amorphous Ga-Zn oxide (Ga:Zn = 1:2), O atom (bonded to 4 Zn; 3.10 Å from the defect) at an O vacancy holding one H (charge +1; as H on metal; the missing O was bonded to 4 Zn; nearest metals Zn at 1.7 Å, Zn at 1.9 Å, Zn at 2.1 Å, Zn at 2.4 Å and Zn at 3.4 Å) by LAK on r2SCAN geometries (remark: such values missed their lab check; a learned potential made the glass; the sign means little, as η is near 1) -> ¹⁷O QCC (C_Q) 2.03 MHz
amorphous mixed oxide of indium, gallium and zinc in the atomic proportions 2:1:3, O atom (of a hydroxyl; neighbours Ga at 1.83 Å (which has 4 O), Zn at 2.11 Å (5 O), In at 2.47 Å (4 O); H at 1.015 Å; 1.02 Å from the defect) at interstitial H (charge -1; as a hydroxyl; nearest metals Ga at 2.3 Å, Zn at 2.6 Å, Ga at 2.6 Å, In at 2.8 Å and In at 2.8 Å) by HSE06 on r2SCAN geometries (remark: such values missed their lab check; a learned potential made the glass; metals trap two of the electrons, and in HSE06 such forms are almost never as stable as charge +1; includes a lasting rearrangement of the glass) -> ¹⁷O QCC (C_Q) 4.35 MHz, asymmetry η_Q of the quadrupole coupling tensor 0.67
amorphous Ga-Zn oxide (Ga:Zn = 1:1), O atom (bonded to 1 Ga and 3 Zn at 1.87 to 2.17 Å), defect-free, quenched sample 7 by r2SCAN with semicore states (remark: such values missed their lab check; a learned potential made the glass) -> ¹⁷O QCC (C_Q) -2.74 MHz
amorphous oxide of In and Zn in the atomic ratio 1:3, O atom (bonded to 3 In and 1 Zn at 2.09 to 2.21 Å), defect-free, quenched sample 7 by r2SCAN with semicore states (remark: such values missed their lab check; a learned potential made the glass) -> ¹⁷O QCC (C_Q) 2.75 MHz
amorphous oxide of In and Zn in the atomic ratio 5:1, O atom (bonded to 3 In and 1 Zn; 3.70 Å from the defect) at interstitial H (charge +1; as a hydroxyl; nearest metals In at 2.6 Å, In at 2.6 Å, In at 2.6 Å, In at 2.8 Å and In at 3.4 Å) by HSE06 on r2SCAN geometries (remark: such values missed their lab check; a learned potential made the glass) -> ¹⁷O QCC (C_Q) 2.29 MHz
amorphous oxide of In and Ga in the atomic ratio 1:2, O atom (bonded to 1 In and 2 Ga; 3.30 Å from the defect) at an O vacancy (charge +2; the missing O was bonded to 1 In and 2 Ga; nearest metals Ga at 2.1 Å, Ga at 2.4 Å, Ga at 2.8 Å, In at 3.2 Å and Ga at 3.4 Å) by r2SCAN meta-GGA (remark: such values missed their lab check; a learned potential made the glass; includes a lasting rearrangement of the glass; the sign means little, as η is near 1) -> ¹⁷O QCC (C_Q) 4.11 MHz, asymmetry η_Q of the quadrupole coupling tensor 0.92
Ga2O3 in the amorphous phase, O atom (bonded to 4 Ga; to 3 Ga without the defect; 3.77 Å from the defect) at an O vacancy with one H 2.4 Å away (charge -1; as H on metal; the missing O was bonded to 4 Ga; the metals nearest to the vacant site are Ga at 1.2 Å, Ga at 1.5 Å, Ga at 3.2 Å, Ga at 3.4 Å and Ga at 3.4 Å) by HSE06 on r2SCAN geometries (remark: such values missed their lab check; a learned potential made the glass; metals trap two of the electrons) -> ¹⁷O QCC (C_Q) 2.87 MHz
amorphous In-Zn oxide (In:Zn = 2:1), O atom (bonded to 3 In; 3.89 Å from the defect) at an O vacancy holding one H (charge +1; as H on metal; the missing O was bonded to 3 In; nearest metals In at 2.0 Å, In at 2.3 Å, In at 3.4 Å, In at 3.6 Å and In at 3.8 Å) by r2SCAN meta-GGA (remark: such values missed their lab check; a learned potential made the glass) -> ¹⁷O QCC (C_Q) 3.16 MHz, asymmetry η_Q of the quadrupole coupling tensor 0.62
amorphous mixed oxide of indium, gallium and zinc in the atomic proportions 1:3:2, O atom (bonded to 1 In, 2 Ga and 2 Zn; to 1 In, 1 Ga and 2 Zn without the defect; 2.32 Å from the defect) at an O vacancy (charge +2; the missing O was bonded to 2 Ga and 1 Zn; nearest metals Ga at 2.0 Å, Zn at 2.2 Å, Ga at 2.2 Å, Ga at 2.9 Å and Ga at 2.9 Å) by LAK on r2SCAN geometries (remark: such values missed their lab check; a learned potential made the glass) -> ¹⁷O QCC (C_Q) -1.07 MHz
amorphous oxide of In and Zn in the atomic ratio 1:1, O atom (bonded to 2 In and 2 Zn; 2.93 Å from the defect) at interstitial H (charge -1; as a hydroxyl; nearest metals Zn at 2.5 Å, Zn at 2.7 Å, In at 2.8 Å, In at 2.8 Å and In at 3.0 Å) by HSE06 on r2SCAN geometries (remark: such values missed their lab check; a learned potential made the glass; it may ionize in a larger cell; metals trap two of the electrons, and in HSE06 such forms are almost never as stable as charge +1) -> ¹⁷O QCC (C_Q) -3.32 MHz
amorphous mixed oxide of indium, gallium and zinc in the atomic proportions 1:1:4, O atom (bonded to 1 Ga and 2 Zn at 1.85 to 1.92 Å), defect-free, quenched sample 5 by r2SCAN with semicore states (remark: such values missed their lab check; a learned potential made the glass) -> ¹⁷O QCC (C_Q) 5.94 MHz
amorphous mixed oxide of indium, gallium and zinc in the atomic proportions 2:1:2, O atom (bonded to 3 In and 1 Zn at 1.96 to 2.19 Å), defect-free, quenched sample 6 by LAK on r2SCAN geometries (remark: such values missed their lab check; a learned potential made the glass) -> ¹⁷O QCC (C_Q) 1.88 MHz
amorphous oxide of In and Ga in the atomic ratio 1:1, O atom (bonded to 1 In and 2 Ga; 3.32 Å from the defect) at an O vacancy (charge 0; the missing O was bonded to 1 In and 2 Ga; nearest metals In at 1.5 Å, Ga at 1.8 Å, Ga at 2.5 Å, Ga at 3.0 Å and Ga at 3.6 Å) by r2SCAN meta-GGA (remark: such values missed their lab check; a learned potential made the glass) -> ¹⁷O QCC (C_Q) 4.90 MHz, asymmetry η_Q of the quadrupole coupling tensor 0.24
amorphous In-Ga-Zn oxide (In:Ga:Zn = 1:4:1), O atom (bonded to 3 Ga; 2.89 Å from the defect) at an O vacancy (charge +2; the missing O was bonded to 3 Ga; nearest metals Ga at 2.4 Å, Ga at 2.8 Å, Ga at 2.9 Å, Ga at 3.2 Å and Ga at 3.3 Å) by HSE06 on r2SCAN geometries (remark: such values missed their lab check; a learned potential made the glass; includes a lasting rearrangement of the glass) -> ¹⁷O QCC (C_Q) 5.12 MHz
amorphous mixed oxide of indium, gallium and zinc in the atomic proportions 1:3:6, O atom (bonded to 1 Ga and 3 Zn; 3.50 Å from the defect) at an O vacancy (charge +2; the missing O was bonded to 4 Zn; nearest metals Zn at 2.4 Å, Zn at 2.8 Å, Zn at 3.0 Å, Zn at 3.1 Å and Ga at 3.6 Å) by r2SCAN meta-GGA (remark: such values missed their lab check; a learned potential made the glass; includes a lasting rearrangement of the glass) -> ¹⁷O QCC (C_Q) -2.52 MHz, asymmetry η_Q of the quadrupole coupling tensor 0.31
amorphous In-Ga oxide (In:Ga = 3:1), O atom (bonded to 2 In and 1 Ga; 3.64 Å from the defect) at interstitial H (charge +1; as a hydroxyl; nearest metals In at 2.4 Å, In at 2.6 Å, Ga at 2.8 Å, In at 2.8 Å and In at 3.0 Å) by r2SCAN meta-GGA (remark: such values missed their lab check; a learned potential made the glass; includes a lasting rearrangement of the glass) -> ¹⁷O QCC (C_Q) 5.21 MHz, asymmetry η_Q of the quadrupole coupling tensor 0.28
amorphous oxide of In and Ga in the atomic ratio 2:1, O atom (bonded to 2 In and 1 Ga; 3.23 Å from the defect) at an O vacancy (charge +2; the missing O was bonded to 4 In; nearest metals In at 2.2 Å, In at 2.4 Å, In at 2.6 Å, In at 2.7 Å and In at 3.5 Å) by LAK on r2SCAN geometries (remark: such values missed their lab check; a learned potential made the glass) -> ¹⁷O QCC (C_Q) 3.39 MHz
amorphous mixed oxide of indium, gallium and zinc in the atomic proportions 5:1:3, O atom (bonded to 2 In and 2 Zn; 2.58 Å from the defect) at interstitial H (charge -1; as H on metal; nearest metals In at 1.8 Å, In at 2.0 Å, Zn at 2.5 Å, Zn at 2.7 Å and In at 2.9 Å) by LAK on r2SCAN geometries (remark: such values missed their lab check; a learned potential made the glass; usually not the lowest form at this charge) -> ¹⁷O QCC (C_Q) -2.13 MHz
amorphous oxide of Ga and Zn in the atomic ratio 5:1, O atom (bonded to 3 Ga; 3.47 Å from the defect) at interstitial H (charge -1; as a hydroxyl; nearest metals Ga at 2.4 Å, Ga at 2.5 Å, Ga at 2.6 Å, Ga at 2.6 Å and Ga at 2.9 Å) by LAK on r2SCAN geometries (remark: such values missed their lab check; a learned potential made the glass; metals trap two of the electrons; includes a lasting rearrangement of the glass) -> ¹⁷O QCC (C_Q) 5.35 MHz
amorphous In-Ga-Zn oxide (In:Ga:Zn = 1:2:1), O atom (bonded to 2 Ga and 2 Zn; 3.03 Å from the defect) at an O vacancy holding one H (charge +1; as H on metal; the missing O was bonded to 2 Ga and 1 Zn; nearest metals Ga at 1.6 Å, Zn at 2.6 Å, Ga at 2.7 Å, Ga at 2.9 Å and Ga at 3.1 Å) by r2SCAN meta-GGA (remark: such values missed their lab check; a learned potential made the glass) -> ¹⁷O QCC (C_Q) 3.79 MHz, asymmetry η_Q of the quadrupole coupling tensor 0.73
amorphous InGaZnO4 with a low mass density of 5.53 g cm⁻³, O atom (bonded to 3 In and 1 Zn; 3.81 Å from the defect) at an O vacancy with one H 2.5 Å away (charge -1; as H on metal; the missing O was bonded to 4 In; the metals nearest to the vacant site are In at 1.9 Å, In at 2.0 Å, In at 2.5 Å, In at 2.7 Å and Ga at 3.6 Å) by LAK on r2SCAN geometries (remark: such values missed their lab check; a learned potential made the glass; metals trap two of the electrons, and in HSE06 such forms are almost never as stable as charge +1; includes a lasting rearrangement of the glass) -> ¹⁷O QCC (C_Q) 0.97 MHz
amorphous In-Ga-Zn oxide (In:Ga:Zn = 2:3:1), O atom (bonded to 2 In and 1 Ga; 3.72 Å from the defect) at an O vacancy (charge +2; the missing O was bonded to 4 In; nearest metals In at 2.2 Å, In at 2.4 Å, In at 2.6 Å, Ga at 2.7 Å and In at 2.8 Å) by r2SCAN meta-GGA (remark: such values missed their lab check; a learned potential made the glass) -> ¹⁷O QCC (C_Q) 5.69 MHz, asymmetry η_Q of the quadrupole coupling tensor 0.31
amorphous oxide of Ga and Zn in the atomic ratio 1:5, O atom (neighbours Zn at 1.96 Å (which has 4 O), Zn at 1.99 Å (3 O), Zn at 2.06 Å (4 O), Zn at 2.10 Å (5 O); 2.49 Å from the defect) at an O vacancy (charge 0; the missing O was bonded to 1 Ga and 2 Zn; nearest metals Zn at 1.6 Å, Zn at 1.6 Å, Ga at 1.6 Å, Zn at 3.2 Å and Zn at 3.4 Å) by r2SCAN meta-GGA (remark: such values missed their lab check; a learned potential made the glass) -> ¹⁷O QCC (C_Q) 3.72 MHz, asymmetry η_Q of the quadrupole coupling tensor 0.60
amorphous oxide of In and Zn in the atomic ratio 1:2, O atom (bonded to 1 In and 3 Zn at 1.89 to 2.12 Å), defect-free, quenched sample 7 by LAK on r2SCAN geometries (remark: such values missed their lab check; a learned potential made the glass) -> ¹⁷O QCC (C_Q) -0.89 MHz